Simulation summary

With DSH, we obtain for Sc at the Mg position in magnesium vanadium iodide (MgVI4) (R-3m) (1 of 4 replaced) (remark: doubtful: the moment doesn't fit the electron count, so bands are partly filled on this k-mesh) a calculated largest energy gap near the Fermi level of 3.881 eV, a calculated gap between the highest occupied and lowest unoccupied levels of 0.000 eV, a total spin moment ms of the cell of 12 μB and a maximum spin magnetic moment on a single atom of 2.862 μB. With PBEsol, we obtain for Cu2ZnSiS2Se2 (C2) a calculated largest energy gap near the Fermi level of 0.811 eV and a calculated gap between the highest occupied and lowest unoccupied levels of 0.811 eV. Calculations on a neutral In vacancy (site 2 of 2) in indium gallium aluminum nitride (InGaAl2N4) (P3m1) (supercell size: 48 atoms) with DD-r²SCANH (remark: doubtful) yield a calculated largest energy gap near the Fermi level of 0.974 eV. Calculations on 1T-SnSe2 (P-3m1) with LDA yield a calculated largest energy gap near the Fermi level of 0.480 eV and a calculated gap between the highest occupied and lowest unoccupied levels of 0.480 eV. When SnSe2 (P-3m1) is measured, the band gap is 1.05 eV (approximate value). With HSE06, we obtain for Cl at the O position (site 3 of 6) in magnesium indium aluminum oxide (Mg3InAlO6) (R3m) (1 of 18 replaced) a calculated largest energy gap near the Fermi level of 3.377 eV and a calculated gap between the highest occupied and lowest unoccupied levels of 0.000 eV. With B3LYP, we obtain for Pb at the In position (site 1 of 3) in indium telluride (In7Te10) (R32) (1 of 14 replaced) (remark: doubtful) a calculated largest energy gap near the Fermi level of 0.702 eV. Calculations on scandium aluminum nitride (Sc5Al3N8) (P2/m) with DD-RSH-CAM yield a calculated largest energy gap near the Fermi level of 1.828 eV and a calculated gap between the highest occupied and lowest unoccupied levels of 1.828 eV. With HSE06, we obtain for cadmium zinc selenide (CdZn2Se3) (I-4m2) a calculated largest energy gap near the Fermi level of 1.966 eV and a calculated gap between the highest occupied and lowest unoccupied levels of 1.966 eV. Calculations on Br at the S position in rubidium potassium sulfide (Rb3KS2) (P-4m2) (1 of 8 replaced) with HSE06 yield a calculated largest energy gap near the Fermi level of 2.485 eV and a calculated gap between the highest occupied and lowest unoccupied levels of 0.000 eV. Calculations on Pd at the Ca position in brownmillerite Al2Ca2O5 (25% Pd-doped) with HSE06 yield a calculated largest energy gap near the Fermi level of 2.445 eV, a calculated gap between the highest occupied and lowest unoccupied levels of 2.445 eV, a total spin moment ms of the cell of 2 μB and a maximum spin magnetic moment on a single atom of 1.354 μB. With HSE06, we obtain for Rh at the Si position in thortveitite-type Y2Si2O7 (1 of 6 replaced) a calculated largest energy gap near the Fermi level of 2.570 eV, a calculated gap between the highest occupied and lowest unoccupied levels of 2.570 eV, a total spin moment ms of the cell of 1 μB and a maximum spin magnetic moment on a single atom of 0.515 μB. Calculations on 24R-SiC (R3m) with HSE06 yield a calculated largest energy gap near the Fermi level of 2.643 eV and a calculated gap between the highest occupied and lowest unoccupied levels of 2.643 eV. Experimentally, it has a band gap of 2.73 eV (24R, indirect, exciton energy gap, free-exciton binding energy not added, low temperature, optical absorption and luminescence). Calculations on F substituting for O in K2Pb2O3 (I213) (1 in 12) with HSE06 yield a calculated largest energy gap near the Fermi level of 1.460 eV and a calculated gap between the highest occupied and lowest unoccupied levels of 0.000 eV. Calculations on scandium silver gallium sulfide (ScAg2GaS4) (I-4) with HSE06 yield a calculated largest energy gap near the Fermi level of 2.904 eV and a calculated gap between the highest occupied and lowest unoccupied levels of 2.904 eV. Calculations on magnesium nickel oxide (MgNi4O8) (R-3m) with HSE06 yield a calculated largest energy gap near the Fermi level of 1.676 eV, a calculated gap between the highest occupied and lowest unoccupied levels of 1.676 eV and a maximum spin magnetic moment on a single atom of 1.708 μB. Calculations on GaAlPSb (P-4m2) with HSE06 yield a calculated largest energy gap near the Fermi level of 1.055 eV and a calculated gap between the highest occupied and lowest unoccupied levels of 1.055 eV. With HISS, we obtain for Hf at the Zr position in ZrSe2Br2 (C2/m) (1 of 10 replaced) a calculated largest energy gap near the Fermi level of 2.352 eV and a calculated gap between the highest occupied and lowest unoccupied levels of 2.352 eV. Calculations on In at the Ge position in La2GeMoO8 (I-4) (1 of 5 replaced) with PBEsol yield a calculated largest energy gap near the Fermi level of 2.551 eV and a calculated gap between the highest occupied and lowest unoccupied levels of 0.000 eV. With r2SCAN, we obtain for Se at the Cl position (site 1 of 2) in sodium lead manganese chloride (Na2PbMnCl6) (R3) (1 of 24 replaced) a calculated largest energy gap near the Fermi level of 1.845 eV and a calculated gap between the highest occupied and lowest unoccupied levels of 0.322 eV. Calculations on Co at the Ge position in Y2GeO5 (C2/c) (1 of 4 replaced) with DD-r²SCANH (remark: doubtful) yield a calculated largest energy gap near the Fermi level of 4.795 eV. With PBEsol, we obtain for Ag at the Pt position in Zr2Pt2AlBi intermetallic (Fdd2) (1 of 8 replaced) a calculated largest energy gap near the Fermi level of 0.844 eV and a calculated gap between the highest occupied and lowest unoccupied levels of 0.000 eV. With HISS, we obtain for a 2D sheet of Mo3W2S9Se a calculated largest energy gap near the Fermi level of 2.280 eV and a calculated gap between the highest occupied and lowest unoccupied levels of 2.280 eV. Calculations on silver sulfide (Ag2S) (Cmcm) with HSE06 (remark: doubtful: it relaxed to a cell whose proportions differ from the given one's by over 8%) yield a calculated largest energy gap near the Fermi level of 1.863 eV and a calculated gap between the highest occupied and lowest unoccupied levels of 1.863 eV. Experimentally, Ag2S (P21/c) has a band gap of 1.14 eV. Calculations on a neutral Sn self-interstitial in tin zinc oxide (SnZnO2) (P-1) (supercell size: 32 atoms) with HSE06 yield a calculated largest energy gap near the Fermi level of 0.637 eV and a calculated gap between the highest occupied and lowest unoccupied levels of 0.637 eV.